HSE06 gives the (110) surface of VGeO4 in I41md (8.9 Å film) an ionization potential of 7.65 eV.
r2SCAN gives the (110) surface of half-Heusler ZrPdGe in F-43m (4.3 Å film) an ionization potential of 4.04 eV.